Computed values

DFT (r2SCAN) gives tetragonal Na1 Sn2 Tl1 (space group I4/mmm) a calculated band gap of 0.00 eV.